Computed values

Crystal & Symmetry & System & Theory & Lowest optical phonon frequency at Γ (imaginary shown as negative) [cm^-1] \\
\hline
K2NiO2 & I4/mmm & -3.6% biaxial strain in the (001) plane, other dimensions held & SevenNet-l3i5 (machine-learned potential) & 90.04 \\